DFT results

The (102) surface of TiVC2 (Pmmn) was studied in DFT (r2SCAN), where its work function φ equals 4.06 eV.